{"compound": "aniline adsorbed on Ge(111), with one Cl on each top Ge atom", "system": "associative (non-dissociative) adsorption at 0.80 nm⁻²", "method": "ωB97M-V//r²SCAN+rVV10", "remark": "not checked against measurements", "adsorption energy E_ads (negative = exothermic) [eV]": -0.40}
{"compound": "C6H6 adsorbed on the TiSi2 (131) facet terminated by silicon and titanium (C54 structure, a axis shortest, c axis longest)", "method": "optB88-vdW//rev-vdW-DF2", "remark": "the same calculation in rev-vdW-DF2 missed its lab check", "E_ads (negative if bound) [eV]": -1.42, "E_form using CH4 gas and H2 gas as references [eV]": 4.86}
{"compound": "Rh(MeCp)(chd) adsorbed on Rh(100)", "system": "chd: 1,3-cyclohexadiene", "method": "r²SCAN+rVV10//rev-vdW-DF2", "remark": "the same calculation in rev-vdW-DF2 missed its lab check; an adsorbed state has a lower form, perhaps behind a barrier", "E_ads (negative if bound) [eV]": -2.19, "formation energy referenced to solid Rh and gas-phase CH4 and H2 [eV]": 12.49}
{"compound": "SiMe3(NMe2) adsorbed on hydroxylated α-Al2O3(1-102), with 4.1 terminal OH and 4.1 bridging OH per nm²", "system": "associative (non-dissociative) adsorption at 0.82 nm⁻²", "method": "RPBE-D3//r²SCAN+rVV10", "remark": "not checked against measurements", "adsorption energy E_ads (negative = exothermic) [eV]": -0.82}
{"compound": "H2O on the TMM-covered Ru(0001) surface (2.9 TMM nm⁻²)", "system": "1.02 nm² cell, tmm: trimethylenemethane", "method": "RPBE//rev-vdW-DF2", "remark": "the same calculation in rev-vdW-DF2 missed its lab check on clean surfaces", "E_ads (negative if bound) [eV]": 0.01}
{"compound": "W(CH3)6 adsorbed on Si-terminated tetragonal WSi2(112) precovered with 3.2 N(CH3)2 per nm²", "system": "1.24 nm² cell", "method": "optB88-vdW//rev-vdW-DF2", "remark": "the same calculation in rev-vdW-DF2 missed its lab check on clean surfaces", "E_ads (negative if bound) [eV]": -0.83, "adsorption energy difference from the bare surface (positive if weaker) [eV]": -0.09}
{"compound": "hexafluoroacetylacetone (enol) adsorbed on hydroxylated monoclinic HfO2(001), with 7.6 bridging OH per nm²", "system": "coverage 0.95 per nm², intact", "method": "rev-vdW-DF2//r²SCAN+rVV10", "remark": "not checked against measurements; at best metastable, as a reacted form is lower in r2SCAN+rVV10", "adsorption energy E_ads (negative = exothermic) [eV]": -0.68}
{"compound": "Ir(acac)(CO)2 adsorbed on Ir(211) precovered with 7.7 O per nm²", "system": "1.82 nm² cell, acac: acetylacetonate", "method": "rev-vdW-DF2", "remark": "this method missed its lab check on clean surfaces; an adsorbed state may be short-lived; it may split as it lands", "E_ads (negative if bound) [eV]": -1.34, "adsorption energy difference from the bare surface (positive if weaker) [eV]": 3.02}
{"compound": "BCl3 on Si(111) terminated by one OH group per surface Si atom", "system": "associative (non-dissociative) adsorption at 0.87 nm⁻²", "method": "ωB97M-V//r²SCAN+rVV10", "remark": "not checked against measurements; an idealized termination; a bond of the surface opens", "adsorption energy E_ads (negative = exothermic) [eV]": -1.00}
{"compound": "CH4 on MgO(111) after fluorination, bearing 13.1 bridging F per square nanometre", "system": "associative (non-dissociative) adsorption at 1.09 nm⁻²", "method": "RPBE-D3//r²SCAN+rVV10", "remark": "not checked against measurements", "adsorption energy E_ads (negative = exothermic) [eV]": -0.14}
{"compound": "CH3CH2OH adsorbed on the Mo(110) surface at an ethylbenzene precoverage of 1.7 nm⁻²", "system": "1.75 nm² cell, PhEt: ethylbenzene", "method": "optB88-vdW//rev-vdW-DF2", "remark": "the same calculation in rev-vdW-DF2 missed its lab check on clean surfaces; the search may have missed a lower arrangement of the layer", "E_ads (negative if bound) [eV]": -0.81}
{"compound": "NH2 adsorption on the bare tetragonal-phase SrTiO3(001) slab, TiO2 termination", "system": "associative (non-dissociative) adsorption at 0.83 nm⁻²", "method": "r²SCAN+rVV10", "remark": "not checked against measurements; the real surface's reconstruction is left out", "adsorption energy E_ads (negative = exothermic) [eV]": -1.20}
{"compound": "Ti(N(CH3)2)2Cl2 adsorbed on Al-terminated Al3Ti(110) precovered with 5.0 C2H5 per nm²", "system": "periodic surface cell of 1.4 square nanometres", "method": "optB88-vdW//rev-vdW-DF2", "remark": "the same calculation in rev-vdW-DF2 missed its lab check on clean surfaces", "E_ads (negative if bound) [eV]": -0.74}
{"compound": "CH3_ad on the IrAl(110) facet terminated by both Al and Ir in the presence of 3.9 preadsorbed aluminum atoms per nm²", "system": "periodic surface cell of 1.02 square nanometres", "method": "optB88-vdW//rev-vdW-DF2", "remark": "the same calculation in rev-vdW-DF2 missed its lab check on clean surfaces", "E_ads (negative if bound) [eV]": -2.94, "adsorption energy difference from the bare surface (positive if weaker) [eV]": -0.94}
{"compound": "AlH3(N(CH3)3) adsorbed on Al/Rh-terminated RhAl(110) precovered with 15.8 Al per nm²", "system": "periodic surface cell of 1.01 square nanometres", "method": "rev-vdW-DF2", "remark": "this method missed its lab check on clean surfaces; the surface itself rearranges; an adsorbed state may be short-lived", "E_ads (negative if bound) [eV]": -1.30}
{"compound": "MoCl5 on a chlorinated rutile TiO2(110) slab with 2.6 terminal and 2.6 bridging Cl per square nanometre", "system": "associative (non-dissociative) adsorption at 0.87 nm⁻²", "method": "ωB97M-V//r²SCAN+rVV10", "remark": "not checked against measurements; depends on the slab's thickness", "adsorption energy E_ads (negative = exothermic) [eV]": -1.13}
{"compound": "H2/Cu(100), clean surface", "system": "associative (non-dissociative) adsorption at 0.99 nm⁻²", "method": "r²SCAN+rVV10", "remark": "this method missed its lab check", "adsorption energy E_ads (negative = exothermic) [eV]": -0.08}
{"compound": "Co(Me-amd)2 adsorbed on Co/Si-terminated CoSi(100) precovered with 3.8 I per nm²", "system": "1.56 nm² cell, Me-amd: N,N'-dimethylacetamidinate", "method": "RPBE//rev-vdW-DF2", "remark": "the same calculation in rev-vdW-DF2 missed its lab check on clean surfaces; the search may have missed a lower arrangement of the layer", "E_ads (negative if bound) [eV]": -1.29, "adsorption energy difference from the bare surface (positive if weaker) [eV]": 1.14}
{"compound": "IrCl(CO)3 on IrSi(011) (axes b < a < c), Si termination, precovered with 7.6 I per nm²", "system": "periodic surface cell of 1.57 square nanometres", "method": "RPBE//rev-vdW-DF2", "remark": "the same calculation in rev-vdW-DF2 missed its lab check on clean surfaces", "E_ads (negative if bound) [eV]": 0.30}
{"compound": "SiHMe3 adsorbed on bare hexagonal La2O3(0001)", "system": "associative (non-dissociative) adsorption at 0.83 nm⁻²", "method": "ωB97M-V//r²SCAN+rVV10", "remark": "not checked against measurements; at best metastable, as a reacted form is lower in r2SCAN+rVV10", "adsorption energy E_ads (negative = exothermic) [eV]": -0.55}
{"compound": "GeH4 on GaN(0001), top Ga atoms three-quarters NH2-terminated and one-quarter NH3-terminated", "system": "associative (non-dissociative) adsorption at 0.95 nm⁻²", "method": "r²SCAN+rVV10", "remark": "not checked against measurements; the slab has an unscreened polarization field", "adsorption energy E_ads (negative = exothermic) [eV]": -0.22}
{"compound": "aniline adsorbed on α-quartz SiO2(0001) with 9.7 F per nm²", "system": "associative (non-dissociative) adsorption at 0.70 nm⁻²", "method": "ωB97M-V//r²SCAN+rVV10", "remark": "not checked against measurements", "adsorption energy E_ads (negative = exothermic) [eV]": -0.63}
{"compound": "NH2 on β-Si3N4(0001) with 6.0 Si-H and 6.0 NH per nm²", "system": "associative (non-dissociative) adsorption at 0.67 nm⁻²", "method": "RPBE-D3//r²SCAN+rVV10", "remark": "not checked against measurements; at best metastable, as a reacted form is lower in r2SCAN+rVV10", "adsorption energy E_ads (negative = exothermic) [eV]": -0.33}
{"compound": "H2 on Al/Sc-terminated Al3Sc(111) in the presence of preadsorbed N(CH3)2 (4.3 × 10¹⁴ cm⁻²)", "system": "periodic surface cell of 1.16 square nanometres", "method": "r²SCAN+rVV10//rev-vdW-DF2", "remark": "the same calculation in rev-vdW-DF2 missed its lab check on clean surfaces", "E_ads (negative if bound) [eV]": -0.34}